{"compound": "3-atom Ti cluster on TiN(111) capped by 1 ML NH occupying the N sites of the following layer", "system": "best structure found, including reacted configurations", "method": "RPBE", "remark": "the same calculation in r2SCAN+rVV10 missed its lab check; it reacts with the surface, and a lower structure may well be missing; an idealized termination", "energy per atom to break the cluster up completely into isolated adatoms on the surface [eV]": 0.31}
{"compound": "cluster of 5 Sb atoms on adsorbate-free Ge(100) in the p(2×2) buckled-dimer reconstruction", "system": "lowest-energy isomer identified, without surface reaction", "method": "rev-vdW-DF2", "remark": "the same calculation in r2SCAN+rVV10 missed its lab check; may include a change of the surface itself; the intact adatom is only metastable", "energy per atom to break the cluster up completely into isolated adatoms on the surface [eV]": 0.31, "E_(N−1) + E1 − EN (adsorbed clusters and isolated adatom) [eV]": -0.12}
{"compound": "cluster of 2 Al atoms on adsorbate-free Si(100) in the p(2×2) buckled-dimer reconstruction", "system": "lowest-energy isomer identified, without surface reaction", "method": "rev-vdW-DF2", "remark": "the same calculation in r2SCAN+rVV10 missed its lab check", "energy per atom to break the cluster up completely into isolated adatoms on the surface [eV]": 0.46, "E_(N−1) + E1 − EN (adsorbed clusters and isolated adatom) [eV]": 0.92}
{"compound": "Mn_5/MgO(100) (clean surface)", "system": "lowest-energy isomer identified, without surface reaction", "method": "PBEsol", "remark": "the same calculation in r2SCAN+rVV10 missed its lab check; a cluster changed between flat and heaped in this method", "energy per atom to break the cluster up completely into isolated adatoms on the surface [eV]": 1.22, "E_(N−1) + E1 − EN (adsorbed clusters and isolated adatom) [eV]": 1.91, "per-atom atomization energy of the supported cluster, to free atoms and the bare surface [eV]": 2.28, "fragmentation energy into adsorbed clusters of 3 and 2 atoms [eV]": 3.11}